Formula & Case & Method & Remark & Result \\
\hline
freestanding (001)-oriented antipolar Pbca Hf0.5Zr0.5O2 thin film with a thickness of 6 cation layers & indexed on a 10.0 × 5.2 × 5.1 Å cell, Hf and Zr in alternate planes, at +3% biaxial strain, bare & r2SCAN+rVV10 & not checked against measurements; the k-mesh can miss a band edge & EA (bulk band edge, mean of both faces) 3.94 eV \\
free-standing (011) slab of polar orthorhombic (Pca21) HfO2 with 8 cation layers & polar axis c, with 1 × (O added as a peroxide) on each face per 37 Å² cell & HSE06 on r2SCAN+rVV10 geometries & not checked against measurements; it may have no barrier to the lower form; only metastable; the k-mesh can miss a band edge & bulk-based EA of the positively polarized surface 0.48 eV; bulk-referenced electron affinity (negative polarization face) 1.73 eV \\
freestanding (100)-oriented tetragonal ZrO2 (P42/nmc) thin film with a thickness of 5 cation layers & indexed on a 3.6 × 3.6 × 5.2 Å cell, bare & one-shot HSE06 on r2SCAN+rVV10 orbitals and geometries & not checked against measurements; the k-mesh can miss a band edge & EA (bulk band edge, mean of both faces) 0.99 eV \\